DFT results

[r²SCAN] florenskyite (TiFeP): largest local moment = 2.06 Bohr magnetons, μ0M = 0.00 T, Fermi-level spin polarization magnitude = 0.00 %, energy change from FM to the most stable non-FM ordering = -53 meV per magnetic atom
[r²SCAN+rVV10, with independent particles] Sc5GeTe4 (I4/m, No. 87): Im(ñ) of the film at 248 nm = 1.95, refractive index n of the film at 248 nm = 2.22
[r²SCANh] RbNbS5 (P21/c, No. 14) (remark: without LO-TO splitting): top zone-centre optical mode = 539 1/cm
[G0W0@r²SCAN] YBeBi (Cmcm, No. 63), start: r²SCAN: G0W0 quasiparticle lifetime of electrons 2 eV above the Fermi level = 5.4 fs, hot-electron inelastic mean free path at 2 eV calculated with G0W0 = 2.5 nm, quasihole lifetime at 2 eV from one-shot GW = 2.7 fs, G0W0 hole inelastic mean free path at 2 eV = 1.35 nm, hot-electron inelastic mean free path at 5 eV calculated with G0W0 = 0.7 nm
[r²SCAN] BiSc6Se5(131) (C2/m, No. 12): E_vac − EF = 3.06 eV
[Boltzmann equation in r²SCAN] GdScS3 (Pnma, No. 62) (remark: without scattering by spins): κL,max/κL,min (r2SCAN, 300 K) = 1.16, κ_lat along the lowest-conductivity axis (T = 300 K, r²SCAN) = 2.02 W m⁻¹ K⁻¹, average κL at room temperature (BTE, r2SCAN) = 2.14 W m⁻¹ K⁻¹
[r²SCAN+rVV10] NiPdTe (Pnma, No. 62): unscreened plasma frequency along a = 3.13 eV, ħω_p,b = 4.35 eV, c-axis plasma frequency = 3.13 eV, largest principal value of the plasma frequency tensor = 4.35 eV
[r²SCAN] Sr3GaN3 (P63/m, No. 176): ΔEf = -0.81 eV/atom
[r²SCAN] NaC10NF14 (P-1, No. 2): bulk modulus K = 8 GPa
[r²SCAN] Co2ZnGa (I4/mmm, No. 139): elastic shear modulus = 87 GPa, Young's modulus of elasticity = 216 GPa
[r²SCAN] LiBC (P63/mmc): crystal density = 2.17 g/cm³, decomposition energy ΔEd (compound minus competing phases) = -87 meV per atom, atomisation energy per atom = 5.58 eV/atom
[r²SCAN+rVV10] TiCr2 (Fd-3m, No. 227): calculated VBM–CBM gap = 0.00 eV
[r²SCAN, harmonic] ZrFe4P2 (P42/mnm, No. 136): max. phonon frequency at q = 0 (r2SCAN, without NAC) = 412 1/cm, largest-magnitude imaginary frequency in the r2SCAN phonon spectrum (shown as negative, 0 if none) = -57 1/cm, r2SCAN wavenumber of the lowest Γ-point optical phonon (negative when imaginary) = 74 1/cm, upper limit of the r2SCAN phonon spectrum = 432 1/cm, ω_min at cell-doubling q-points (r2SCAN, negative if imaginary) = 49 1/cm
[r²SCAN, of the electrons alone, at long wavelengths] Cu2ZnSiSe2S2 (C2, No. 5): birefringence = 0.093, index of refraction = 2.734
[HSE] double perovskite Sr2YSbO6: calculated VBM–CBM gap = 5.85 eV
[Boltzmann equation in r²SCAN, with La's mass set to 24.3] LaRhTeO6 (P-31c), temperature: 300, mass of: La, mass: 24.3: average lattice thermal conductivity at room temperature (BTE, r2SCAN) with the atomic mass of one element changed = 12.02 W m⁻¹ K⁻¹, r2SCAN Boltzmann-transport lattice thermal conductivity κl along the best-conducting direction at room temperature after mass substitution on one element = 14.14 W m⁻¹ K⁻¹, κ_lat along the lowest-conductivity axis (T = 300 K, BTE, r²SCAN, mass of one atomic species changed) = 7.78 W m⁻¹ K⁻¹, ratio of κph along the most conductive direction to that along the least conductive at room temperature with one element assigned a different mass (Boltzmann transport, r²SCAN meta-GGA) = 1.82, isotopically pure average lattice thermal conductivity at room temperature (r2SCAN, BTE, one element's mass changed) = 12.11 W m⁻¹ K⁻¹, mean relative phonon linewidth at room temperature (BTE, r2SCAN, one element's mass changed) = 1.07 %